DFT (PBEsol) predicts that trigonal AgRhCs4C4 (space group P-3m1) has an electron effective mass of 0.53 m_e.
PBE+U gives tetragonal CrLiF4 (space group I41/amd) an electron effective mass of 2.37 m_e.
mBJ gives ScAl3O6 (space group Cm) (on the lattice of ScGa3O6) (remark: doubtful) an electron effective mass of 1.94 m_e.
DFT (LDA) predicts that Ga2SeS (space group P-6m2) has an electron effective mass of 0.14 m_e.
vdW-DF-cx gives hexagonal ZnNaCO3F (space group P-6m2) (at 2 GPa) an electron effective mass of 0.43 m_e.
DFT (LDA) gives GeSi4C5 (space group R3m) (+1.5% biaxial strain in the (0001) plane) an electron effective mass of 0.32 m_e.
rev-vdW-DF2 predicts that hexagonal AlBN2 (space group P-6m2) has an electron effective mass of 0.82 m_e.
DFT (PBE) predicts that orthorhombic TaSc3O7 (space group C2221) (+1.6% biaxial strain in the (010) plane, other dimensions held) has an electron effective mass of 1.45 m_e.
PBE+rVV10L predicts that tetragonal PbGeTi2O6 (space group I4mm) (-2% biaxial strain in the (001) plane) (remark: doubtful) has an electron effective mass of 1.29 m_e.
DFT (r2SCAN) predicts that melilite-type CdBa2Ge2O7 (on the lattice of Ba2ZnGe2O7) has an electron effective mass of 0.40 m_e.
mBJ gives tetragonal HfHg2Se4 (space group I-4) an electron effective mass of 0.47 m_e.
DFT (PBE) gives tetragonal SnTiPb2O6 (space group P4/mmm) (remark: doubtful) an electron effective mass of 0.72 m_e.
DFT (r2SCAN) gives trigonal YGa2InN4 (space group P3m1) an electron effective mass of 0.15 m_e.
RPBE predicts that rhombohedral Al2PAs (space group R3m) has an electron effective mass of 0.33 m_e.
DFT (PBE) predicts that rhombohedral InScN2 (space group R-3m) (+3% uniaxial strain along [0001]) has an electron effective mass of 0.38 m_e.
PBE+rVV10L predicts that monoclinic TiSiN2O (space group Cc) (remark: doubtful) has an electron effective mass of 3.80 m_e.
DFT (PBEsol) gives B-tantala (+2.4% biaxial strain in the (001) plane, other dimensions held) an electron effective mass of 1.27 m_e.
AM05 gives rhombohedral Al5P4As (space group R3m) an electron effective mass of 0.33 m_e.
DFT (PBE) gives orthorhombic MgPbSSe (space group Pmm2) an electron effective mass of 0.13 m_e.
DFT (LDA) predicts that cubic CsPbBr3 (space group Pm-3m) (+1.5% uniaxial strain along [110]) (remark: doubtful: the result may have an error that comes from the set-up or the analysis) has an electron effective mass of 0.20 m_e.
DFT (r2SCAN) gives monoclinic RbH2PO3Te (space group Cm) an electron effective mass of 0.74 m_e.
DFT (PBE) gives a two-dimensional structure of InBi2SbTe6 an electron effective mass of 0.34 m_e.
revPBE gives tetragonal barium indium niobate (Ba2InNbO6) (space group P4/mmm) (+3% biaxial strain in the (001) plane) an electron effective mass of 0.48 m_e.
DFT (PBE) gives tetragonal hafnium titanate (HfTiO4) (space group P-421m) (-0.5% uniaxial strain along [100]) (remark: doubtful) an electron effective mass of 3.54 m_e.
r2SCAN+rVV10 predicts that orthorhombic silicon diselenide (+1% biaxial strain in the (100) plane) has an electron effective mass of 0.69 m_e.
DFT (PBEsol) predicts that orthorhombic magnesium germanium nitride has an electron effective mass of 0.24 m_e.
r2SCAN+D3(BJ) gives trigonal SnHfSSe3 (space group P3m1) an electron effective mass of 0.41 m_e.
DFT (LDA) predicts that monoclinic Sc2YLaO6 (space group Cm) (+0.75% uniaxial strain along [100]) has an electron effective mass of 1.35 m_e.
vdW-DF-cx gives 3C-silicon carbide (space group F-43m) (-0.5% uniaxial strain along [001]) (remark: doubtful: the result may have an error that comes from the set-up or the analysis) an electron effective mass of 0.30 m_e. When unstrained SiC (zincblende, F-43m) is measured, the electron mass is 0.31 m_e.
DFT (PBEsol) gives SnGe3O8 (space group Immm) an electron effective mass of 0.21 m_e.
DFT (LDA) predicts that YNbO4 (space group P-4m2) (at 8 GPa) (remark: doubtful) has an electron effective mass of 0.53 m_e.
DFT (LDA) gives trigonal barium magnesium niobate (Ba3MgNb2O9) (space group P-3m1) an electron effective mass of 0.72 m_e.